Calculated properties

decomposition of surface-bound (CH₃)₂NNH₂ to surface-bound CH₃N(CH₂)NH₂ and H on Ru(0001) with 2.9 coadsorbed PF₃ per nm², supercell area of 1.02 nm² / r2SCAN+rVV10//rev-vdW-DF2 (remark: the same calculation in rev-vdW-DF2 missed its lab check on clean surfaces' barriers) / E_a from the adsorbed reactant: 0.71 eV / TS energy shift, covered minus clean surface, gas-referenced: -0.11 eV
gas-phase ligand exchange MgCp2 + AlH3 → MgHCp + AlH2Cp / ωB97X-D3(BJ) / length of the newly formed Mg–H bond in the first product: 1.70 Å / MBO of the newly formed Mg–H bond in product 1: 0.97 / partial atomic charge (Hirshfeld) on Mg in product 1: 0.46 e / distance between the newly bonded Al and C atoms in the second product: 2.23 Å / Mayer bond order of the new Al-C bond in the second product: 1.88 / Hirshfeld charge on Al in the second product: 0.40 e
initially clean α-Al₂O₃(11̄02) surface after adsorption of 0.8 HF molecules per nm², reaction HF(g) → HF(surface, split or whole), 1.22 nm² supercell / r2SCAN+rVV10 (remark: not checked against measurements) / integral reaction energy at this coverage, averaged from zero coverage: -2.25 eV
substitutional Ir impurity at a lattice site 1.8 Å beneath the (100) surface of Rh / RPBE on rescaled rev-vdW-DF2 geometries (remark: the same calculation in rev-vdW-DF2 missed its lab check on pure metals) / energy to replace one rhodium atom with iridium using the elemental solids as reservoirs: -0.10 eV / segregation energy ΔE_seg referenced to a like site 3.7 Å beneath the surface (negative values favour this site): -0.05 eV
gas-phase reaction of the precursor Ir(hfac)(CO) with the co-reactant CH₄, giving IrH(hfac)(CH₃)(CO) by oxidative addition, hfac: hexafluoroacetylacetonate / ωB97X-D3(BJ) / relative entropy ΔS of the singlet TS in step 2 of 2 at 298 K and 1 bar (separated reactants as zero): -137.2 J/(mol K) / change in zero-point energy from the free reactants to the transition state of step 2 of 2 on the singlet surface: -0.2 kJ/mol
amorphous indium gallium zinc oxide with an atomic ratio of In:Ga:Zn = 1:1:4, O atom (neighbours Zn at 1.97 Å (which has 3 O), Zn at 1.99 Å (4 O), In at 2.12 Å (6 O), Zn at 2.15 Å (4 O); H at 2.24 Å; 2.04 Å from the defect) at an O vacancy with one H 4.2 Å away (charge -1; as H on metal; the missing O was bonded to 4 Zn; the metals nearest to the vacant site are Zn at 1.5 Å, Zn at 1.7 Å, In at 2.1 Å, Zn at 2.7 Å and Zn at 3.3 Å) / HSE06 ΔSCF on r2SCAN geometries (remark: not checked against measurements; a learned potential made the glass; it may ionize in a larger cell; metals trap two of the electrons, and in HSE06 such forms are almost never as stable as charge +1; without the cell's charged background, about 0.2 eV higher per unit of positive charge) / XPS chemical shift ΔE_b of the O 1s level relative to its mean in the defect-free film: -0.88 eV
gallium nitride (GaN), (As_N + Mg_Ga) complex, charge 0, spin 1/2, about C3v symmetry, nucleus: Ga with 4 N at 1.93 to 2.00 Å, 4.88 Å from the atom with the most spin, mean of 3 alike / HSE06 (remark: the isotropic part lacks core polarization) / ⁶⁹Ga principal hyperfine coupling constant (smallest in magnitude): 2.34 MHz / ⁶⁹Ga principal hyperfine coupling constant (second largest in magnitude): -5.85 MHz / principal value of A(⁶⁹Ga) with the greatest magnitude: -5.95 MHz
solid C18H45B3N6 (SMILES CC(C)N(B1NB(N(C(C)C)C(C)C)NB(N(C(C)C)C(C)C)N1)C(C)C), molecular crystal, sp. gr. Cc, 2 formula units per primitive cell (half the conventional C-centred cell) / rev-vdW-DF2 (remark: this method missed its lab check on differences between like compounds) / ΔZPE of sublimation: -1.1 kJ/mol
unfunctionalized AlN(101̄0), ordered monolayer of the phosphonic acid C6H6F9O3P (R-PO(OH)2 → RPO3H* + H*, R = 1H,1H,2H,2H-perfluorohexyl, H* on a surface anion) / r2SCAN+rVV10 on rev-vdW-DF2 geometries (remark: not checked against measurements; a small difference, which magnifies errors; at one density or more, protons moved, so the layer isn't quite the equation's product) / reaction energy ΔE_r per molecule inserted into the monolayer (from 2.16 to 2.59 molecules/nm², negative if downhill): -6.3 eV / reaction energy ΔE_r per molecule inserted into the monolayer (from 2.59 to 3.24 molecules/nm², negative if downhill): -8.1 eV
gaseous ReO3(OMe), name: methoxotrioxorhenium / binary-encounter-Bethe (BEB) theory on G0W0 levels//ωB97X-D3(BJ) (remark: not checked against measurements) / ionization rate constant K_iz for Maxwellian electrons at T_e = 2 eV: 1.2e-16 m³/s / ionization rate constant K_iz for Maxwellian electrons at T_e = 3 eV: 1.4e-15 m³/s / ionization rate constant K_iz for Maxwellian electrons at T_e = 5 eV: 1.2e-14 m³/s / ionization rate constant K_iz for Maxwellian electrons at T_e = 10 eV: 7.3e-14 m³/s
dissociation of adsorbed CH₃CH₂CCH into adsorbed CH₃CH₂CC and H on the Co/Si-terminated CoSi₂(110) surface / optB88-vdW//rev-vdW-DF2 (remark: the same calculation in rev-vdW-DF2 missed its lab check) / E_a from the adsorbed reactant: 1.82 eV / transition-state energy relative to the gas-phase reactant: -0.74 eV
ordered Hf₀.₅Zr₀.₅O₂ (Pc), (La_Hf + W_Hf) complex, polar orthorhombic phase, Hf and Zr in alternate (001) planes, charge -1, spin 1, about C1 symmetry, nucleus: La with 8 O at 2.23 to 2.92 Å, part of the defect, 3.68 Å from the atom with the most spin / HSE06 (remark: hardly checked against measurements for such a metal; the isotropic part lacks core polarization) / ¹³⁹La Fermi contact hyperfine coupling: 1.22 MHz / anisotropic HF constant b of ¹³⁹La (defined by A∥ = a + 2b): 0.60 MHz
ordered Mg₀.₂₅Zn₀.₇₅Se (P4̄3m), Sb_Zn center, atomically ordered alloy, each species in equilibrium with its pure elemental phase / HSE06 (remark: not checked against measurements) / charge-state -1 formation energy (E_F at the VB maximum): 5.94 eV
β-Si₃N₄(0001) surface with 6.0 NH₂/nm² and 6.0 NH/nm², reaction N-H* + SiH3(NEt2) → N-SiH3* + HNEt2 (first ligand exchange), cell area 1.50 nm² / transition-state theory on HSE06-D3(BJ)//r2SCAN+rVV10 with a ωB97M-V cluster correction (remark: r2SCAN+rVV10 missed its lab check on barriers) / common logarithm of the rate coefficient in s⁻¹ for reaction from the adsorbed state at T = 100 °C: -5.3 / common logarithm of the rate coefficient in s⁻¹ for reaction from the adsorbed state at T = 200 °C: -1.7 / common logarithm of the rate coefficient in s⁻¹ for reaction from the adsorbed state at T = 300 °C: 0.6 / common logarithm of the rate coefficient in s⁻¹ for reaction from the adsorbed state at T = 400 °C: 2.3
bare Cu(110), ordered monolayer of the thiol C10H5F17S (R-SH → RS* + ½ H2, R = 1H,1H,2H,2H-perfluorodecyl), 2.79 molecules per nm², 1 per cell / rev-vdW-DF2 (remark: this kind of calculation missed its lab check; without the metal adatoms that real thiolates bind) / film thickness from the topmost atom of the uncoated substrate to the topmost atom of the monolayer, ignoring hydrogen: 11.6 Å
reaction Ti(N(CH3)2)2Cl2* → Ti(N(CH3)2)2Cl* + Cl* on Al-terminated Al3Ti(110) precovered with 7.1 CH3 per nm², supercell area of 1.4 nm² / harmonic transition-state theory on rev-vdW-DF2 (remark: this method missed its lab check on clean surfaces' barriers; an adsorbed state may be short-lived; the layer has a lower arrangement that the search missed; the layer rearranges into a higher form than its reference, and a lower one may exist; the search may have missed a lower arrangement of the layer; the layer is metastable; only an estimate, as no saddle converged; may be too fast, as any rise to the separated fragments isn't counted) / log10(k_1/s⁻¹), forward step, T = 200 °C: 4.0 / log10(k_1/s⁻¹), forward step, T = 300 °C: 5.4 / log10(k_1/s⁻¹), forward step, T = 400 °C: 6.3
amorphous indium gallium zinc oxide with an atomic ratio of In:Ga:Zn = 2:3:1, Ga atom (neighbours O at 1.82, 1.82, 1.84 and 1.93 Å; nearest metal Ga at 3.27 Å; 2.44 Å from the defect) at interstitial H (charge +1; as a hydroxyl; nearest metals Ga at 2.4 Å, Ga at 2.7 Å, Ga at 2.7 Å, Ga at 3.4 Å and In at 3.5 Å) / HSE06 on r2SCAN geometries (remark: such values missed their lab check; a learned potential made the glass) / gallium-71 quadrupolar coupling C_Q: 16.9 MHz / η_Q: 0.45
Ruddlesden-Popper Sr₄Ti₃O₁₀ in which La occupies 1 of the Sr sites and Sc occupies 1 of the Ti sites in each 2-formula-unit cell, most stable ordering found, relaxed to zero stress, space group P1, a ≤ b in the undistorted Ruddlesden-Popper cell, single domain at 0 K, clamped lattice / r2SCAN+rVV10 with PBEsol's Born charges and ε∞ (remark: this method missed its lab check; the Ruddlesden-Popper cell can't hold tilts that may lower it; the cell is polar, so this may be a frozen ferroelectric's response) / isotropic average of the static dielectric tensor: 90.2 / static dielectric constant ε_0 in the a direction: 135 / b-axis static k value: 106 / static permittivity ε_c: 30.3
C replacing O, plus added F, near the interface of an amorphous Al₂O₃ layer on amorphous InGaZnO₄, z = 1.2 Å into amorphous InGaZnO₄, with z = 0 at interface 1 / HSE06 (remark: one site in one model; the defect moves or rebonds away from this site; its depth differs with its charge; this method missed its lab check) / isotropic C1̄3 hyperfine coupling of the atom with the most spin at charge state +2: 13.8 MHz
monoclinic hafnium oxide, Nb_Hf center, charge-state-specific ground-state geometry / DD-r2SCAN (remark: not checked against measurements) / (0/−1) level relative to the valence band maximum: 4.91 eV / pressure coefficient of the energy separation from the VBM up to the (0/-1) level: 28 meV/GPa / rate of change with pressure of E_C − E_T for the (0/-1) level: -20 meV/GPa
clean (100) surface of germanium with p(2×2) ordering of buckled dimers, S atom (in F2S; bonded to 2 F, and to Ge of the surface) of reacted SF4 (split into F2S (on Ge) and 2 × F (on Ge)), surface coverage 0.78 nm⁻² / r2SCAN ΔSCF on r2SCAN+rVV10 geometries (remark: not checked against measurements; other products may be lower; less sure, as electrons probably drifted into a level that the hole pulls down) / S 2p3/2 BE shift from S with 4 bonded F neighbors in SF₄ vapor: -6.89 eV / screening contribution to the S 2p3/2 binding energy shift with respect to S bound to 4 F atoms in gaseous SF₄: -4.75 eV
niobium diboride (NbB₂) (P6/mmm), F bound to the Nb vacancy, F in 1-fold B coordination, displaced host B, vacancy-formation cost included, F sourced from HF → H₂ release, removed Nb to elemental Nb / r2SCAN (remark: not checked against measurements; the real crystal is probably full of vacancies, unlike this ideal one) / dissolution energy neglecting zero-point vibrations: 4.08 eV / heat of solution with zero-point correction: 4.06 eV
amorphous In-Ga-Zn oxide (In:Ga:Zn = 1:3:2), O atom (of a hydroxyl; neighbours Ga at 2.01 Å (which has 5 O), Zn at 2.14 Å (4 O), In at 2.33 Å (6 O); H at 0.985 Å; 0.98 Å from the defect) at interstitial H (charge +1; as a hydroxyl; nearest metals Ga at 2.5 Å, Zn at 2.7 Å, In at 2.8 Å, Ga at 3.4 Å and Ga at 3.4 Å), 1 eV broadening, energy scale calibrated to ZnO's measured peak / r2SCAN with half a core hole (remark: not checked against measurements; a learned potential made the glass) / X-ray absorption cross-section σ at O K-edge peak 1 of 3: 1.13 Mb / O K-edge XAS peak cross-section (peak 2 of 3): 1.35 Mb / oxygen K-edge X-ray absorption cross section at peak 3 of 3: 0.50 Mb
4H-silicon carbide, (Al_Si + Si_C) complex, on the quasi-cubic site of C and the quasi-cubic site of Si, net spin 0 μB at charge +1 and 1 μB at charge 0 / HSE06 / mass-weighted lattice relaxation ΔQ between the +1 and 0 charge states: 1.65 amu^½ Å / maximum atomic displacement between charge states +1 and 0: 0.25 Å